{"formula": "BiSbTe2S", "sg": "P2/m", "xc": "PBE0", "remark": "doubtful: it includes the strain energy of another functional's geometry", "E_mix (ref. Bi2Te2S and Sb2Te2S, both R-3m) [meV atom⁻¹]": 1.783}